DFT results

monoclinic Hg₂Zn₃SeTe₄ (Cm), substitutional I impurity at the Te site (I_Te) (site 3 of 4), 1 in 12 by GGA-PBEsol → substitutional energy 0.58 eV
trigonal In₆P₄AsSb (P3m1), substitutional Ge impurity at the As site (Ge_As), 1 in 4 by GGA-PBEsol (remark: doubtful) → substitutional energy 0.78 eV